The point defect Cu_{Mg} in orthorhombic Mg2PN3 (space group #36) was studied in r2SCAN with HSE06 band edges, where its emission linewidth at room temperature for electron capture by the 0 charge state equals 0.57 eV.
Fe on Al's site in wurtzite AlN (space group P63mc) was studied in r2SCAN with HSE06 band edges, where its emission FWHM at room temperature for hole capture in charge state -1 equals 0.56 eV.
The point defect Si_{Sb} in tetragonal ScGeSbO6 (space group #102) was studied in r2SCAN with HSE06 band edges (remark: further charges may be stable), where its emission linewidth at room temperature for electron capture by the 0 charge state equals 0.72 eV.
Within r2SCAN with HSE06 band edges, Sb on Bi's site in Ba2BiSbO6 (space group C2/m) (remark: further charges may be stable) is found to have an emission linewidth at room temperature for electron capture by the +1 charge state of 0.54 eV.
The point defect F_{O} in maricite-type VMgAgO4 (site 4c at 0.38 0.25 0.71) was studied in r2SCAN with HSE06 band edges, where its emission FWHM at room temperature for hole capture in charge state 0 equals 0.59 eV.
Within r2SCAN with HSE06 band edges, N on O's site in Ba5SrO6 (space group C2/m) (site 4i at 0.26 0 0.75) is found to have an emission FWHM at room temperature for hole capture in charge state -1 of 0.50 eV.
Within r2SCAN with HSE06 band edges, the point defect Mg_{Cu} in triclinic W2CuYO8 (space group #2) (remark: further charges may be stable) is found to have an emission FWHM at room temperature for hole capture in charge state 0 of 0.58 eV.
Within r2SCAN with HSE06 band edges, Cl on O's site in SnTe3O8 (space group Ia-3) (site 48e at 0.07 0.14 0.6) is found to have an emission FWHM at room temperature for hole capture in charge state -1 of 0.58 eV.